| crystal | space group | case | theory | remark | energy relative to the I41md structure [meV/atom] |
|---|---|---|---|---|---|
| zirconium monotelluride | P6₃mc | - | vdW-DF3-opt2 | doubtful: it includes the strain energy of another functional's geometry | 567.3 |
| tantalum phosphide | Fm3̄m | - | RPA@r2SCAN | - | 532.2 |
| Hf1 O4 Pt1 | Cmmm | started as P2/m | DFT (LDA) | doubtful: it includes the strain energy of another functional's geometry | -25.78 |
| As1 Cu1 Eu1 | P6̄2m | - | SevenNet-0 (machine-learned potential) | - | 124.9 |